formula & system & functional & remark & ¹⁷O quadrupolar coupling constant C_Q [MHz] \\
\hline
amorphous InGaZnO4 & O atom (bonded to 1 In and 2 Ga at 1.80 to 2.15 Å), defect-free, quenched sample 6 & HSE06 on r2SCAN geometries & such values missed their lab check; a learned potential made the glass & 4.47 \\